Formula, Functional, First-neighbor distance to Cu at the foot of the step [angstrom], q_B at the foot of the step [e], Absolute value of the Hirshfeld magnetic moment at the step's foot [Bohr magnetons]
lone Ni adatom at a step of Cu(100) whose edge runs along a close-packed row, r2SCAN+rVV10, 2.33, -0.06, 0.24